Simulation summary

compound; symmetry; system; theory; total spin population on the Fe atoms [electrons]; total spin population on the Ge atoms [electrons]; total spin population on the O atoms [electrons]
rutile GeO2; P42/mnm; Fe on Ge's site, charge +1, spin 3/2, about D2h symmetry; DD-PBE0 on HSE06 geometries; 2.86; 0.03; 0.11